Simulation summary

Crystal	Case	Theory	Remark	Electric quadrupole interaction constant C_Q(⁶⁷Zn) [MHz]
reduced-density amorphous InGaZnO4 (ρ = 5.53 g cm⁻³)	Zn atom (bonded to 4 O; 3.33 Å from the defect) at an O vacancy (charge 0; the missing O was bonded to 1 In, 1 Ga and 1 Zn; nearest metals Zn at 2.2 Å, In at 2.2 Å, Ga at 2.6 Å, Zn at 3.2 Å and Zn at 3.3 Å)	LAK on r2SCAN geometries	such values missed their lab check; a learned potential made the glass; it may ionize in a larger cell	8.2